Computed values

- gas-phase EI fragmentation pathway SiCl<sub>2</sub>(NiPr<sub>2</sub>) + e⁻ → [SiCl<sub>2</sub>]⁺ + NiPr<sub>2</sub> + 2e⁻: PBE0-D3(BJ)//ωB97X-D3(BJ) (remark: not checked against measurements) thermochemical threshold energy at 0 K 11.71 eV